Computed values

Fe$_7$Ta$_6$ in R$\bar{3}$m, #166 by PBE → E$_{form}$ -0.22 eV per atom
RbFe2Cl2F5 in P21/m by r²SCAN+rVV10 → volume 19.2 Å³ per atom
W$_2$B in I4/mcm, #140 by r2SCAN → shear modulus 168 GPa, Young's modulus E 435 GPa
AsCl5 in Pmmn by r²SCAN+D4 → crystal density 2.48 g/cm³, energy relative to competing phases 19 meV atom⁻¹
Sr$_3$BrCl$_2$F$_3$ in Pmmn, #59 by PBE → energy relative to competing phases 4 meV atom⁻¹
HgBiO$_2$Br in C2/c, #15 by r²SCAN+rVV10 → theoretical band-gap energy 2.09 eV
TlAg2BS3 in Pmmn by r2SCAN → volume 21.9 Å³ per atom
Ga$_2$Ir$_3$Fe$_3$ in R$\bar{3}$m, #166 by r2SCAN → crystal density 13.80 g/cm³, energy relative to competing phases 16 meV atom⁻¹, E$_{coh}$ 5.44 eV per atom, density of states at the Fermi level 0.25 per eV per atom
Fr2CsTe2 in R-3m by r²SCAN+rVV10 → crystal density 5.35 g/cm³, energy relative to competing phases 39 meV atom⁻¹
MgEuGe in Pnma, #62 by r2SCAN → E$_{form}$ -0.66 eV per atom
Na$_2$C$_2$ in P2$_1$/c, #14 by r2SCAN → crystal density 1.62 g/cm³; vs measured: Na2C2 (I41/acd): density 1.575 g/cm³ (288 K)
MnLi$_2$N$_2$ in P$\bar{4}$m2, #115 by r2SCAN → volume 9.1 Å³ per atom
GaMnLa$_2$O$_6$ in P2$_1$/c, #14 by PBE → theoretical E$_g$^dir 0.93 eV
Nb$_2$B$_2$H in Pmmn, #59, no spin by r2SCAN → theoretical band-gap energy 0.00 eV
Fe$_7$CaO$_{12}$ in Immm, #71 by r²SCAN+U (remark: the magnetic order is undecided) → net magnetic moment μ 0.00 Bohr magnetons per atom
NdLiS$_2$ in Pm, #6 by HSE06 (remark: 4f levels left out) → theoretical band-gap energy 0.83 eV